DFT results

an O vacancy with added S near the interface of amorphous SiO2 on amorphous InGaZnO4 (model 2), 1.2 Å into the amorphous InGaZnO4 from interface 1 by HISS (remark: one site in one model; a metastable level in HSE06; the glass itself may hold the carrier; its depth differs with its charge; the same calculation in HSE06 missed its lab check) => thermodynamic transition level ε(+2/+1) relative to the valence band maximum of amorphous InGaZnO4 2.89 eV